Simulation summary

Ruddlesden-Popper Ba$_2$ZrO$_4$ (I4/mmm) by hybrid DFT (HSE06) -> calculated band-gap energy 4.60 eV
Mg$_2$CuAgAl$_2$ (C2/m) by r2SCAN+rVV10 -> atomic volume 16.7 A^3/atom
Hf$_4$TiS$_6$Se$_4$ (P3m1), -1% uniaxial strain parallel to [1$\bar{1}$00] by rVV10 (remark: without LO-TO splitting) -> ω$_{max}$(Γ) 318 cm-1
ZrMo2CN2 (I4mm) by PET-MAD-S 1.6 (machine-learned potential) (remark: without LO-TO splitting) -> ω$_{max}$(Γ) 663 cm-1
Na$_2$CdSiSe$_2$Te$_2$ (C2) by DFT (r2SCAN) -> frequency of the lowest Γ-point optical mode (negative values denote imaginary frequencies) 48.06 cm-1, direction-averaged optical dielectric constant 6.034, directionally averaged long-wavelength refractive index 2.457
RbScMnCl$_6$ (P312) by revPBE0 -> maximum atom-resolved spin moment 4.658 μ_B
Y$_2$VAsO$_8$ (I$\bar{4}$m2) by DFT (LDA) -> CBM effective mass 2.06 m_e
CsRb3AuI2Cl (Pm) by SevenNet-l3i5+D3(BJ) (machine-learned potential) -> shear sound speed (polycrystalline) 1.096 km s⁻¹, Debye temperature from elastic constants 103.0 K
Rb$_2$NaLiTe$_2$ (P$\bar{4}$m2) by DFT (PBEsol) (remark: without LO-TO splitting) -> ω$_{max}$(Γ) 255 cm-1
ZrVMo (P3m1) by DFT (PBEsol) -> calculated band-gap energy 0.00 eV
WMnNiAl (F$\bar{4}$3m), [001], [110] shear strain component = +1.5% by DFT (r2SCAN) -> frequency of the lowest Γ-point optical mode (negative values denote imaginary frequencies) 179.2 cm-1
TlCdInI2Br4 (C2) by DFT (PBEsol) -> longitudinal acoustic velocity (polycrystalline average) 2.187 km s⁻¹, shear sound speed (polycrystalline) 1.039 km s⁻¹, Debye temperature from elastic constants 105.7 K
IrGe$_2$ (Pnnm) by r2SCAN+rVV10 -> DOS near E$_F$ (about ±0.2 eV) 0.385 states/eV per atom
HfTi$_4$Mn (C2/m), (001) biaxial strain, ε = -1.2% by DFT (PBEsol) -> DOS near E$_F$ (about ±0.2 eV) 0.849 states/eV per atom, energy difference ΔE with respect to the unstrained lattice 3.876 meV atom⁻¹, mean in-plane stress (negative in compression) -3.229 GPa
TiSi$_2$C$_3$ (P3m1), (10$\bar{1}$0) biaxial strain, ε = -0.5% by PBEsol+DMFT -> largest long-lived d-shell local moment in the paramagnetic state 0.000 μ_B, largest instantaneous d-shell magnetic moment 1.464 μ_B
Pt$_5$InGe (P4/mmm) by DFT (PBEsol) (remark: without LO-TO splitting) -> ω$_{max}$(Γ) 245 cm-1